First-principles data

Task: estimate the PBEsol result for Rb3KZn2SnPb (Pm).
Answer: directional harmonic mean hole mass ⟨1/m_h*⟩⁻¹ 0.990 m0 and Rb3KZn2Pb2–Rb3KZn2Sn2 mixing energy (Pm endmembers as reference) 0.355 meV atom⁻¹